Simulation summary

When a Pt-for-Zr substitution in m-ZrO$_2$ (lowest-energy configuration for each charge state) is calculated with r2SCAN (remark: not checked against measurements), the transition level above valence band (0/-2) is 2.23 eV, the pressure coefficient of the transition level's height above the valence band (0/-2) is 16 meV/GPa and the pressure coefficient of the transition level's depth below the conduction band (0/-2) is -16 meV/GPa.
We ran HSE06 on r²SCAN geometries on an O atom (bonded to 1 In and 3 Zn; 3.69 Å from the defect) at an O vacancy (charge +2; the missing O was bonded to 2 In and 1 Ga; nearest metals Ga at 2.4 Å, In at 2.6 Å, Ga at 3.2 Å, In at 3.3 Å and Zn at 3.4 Å) in In-Ga-Zn oxide (amorphous, 3:1:2 metal atomic ratio) (remark: such values missed their lab check; a learned potential made the glass) and found that its quadrupole coupling C_Q of ¹⁷O is 3.21 MHz.